* TiO2 with an amorphous structure, reaction Ti-O + H2 → Ti-H + H-O of one molecule with one Ti-O bond, at one 1.82 Å bond picked for a low product, with the attacked Ti bonded to 5 O, and the leaving O to 2 Ti at an angle of 146° to the bond, in the product: r²SCAN+rVV10 (remark: a learned potential made the glass; other bonds change too; reducing the cations instead may be far more favourable; the attacked bond doesn't fully break) internuclear distance r between the attacked titanium and the leaving oxygen 2.03 Å, separation between the Ti under attack and the incoming molecule's attacking H 1.84 Å, internuclear distance r between the attacking and transferred H atoms of the molecule 3.20 Å, internuclear distance r from the migrating H to the leaving-group O 1.00 Å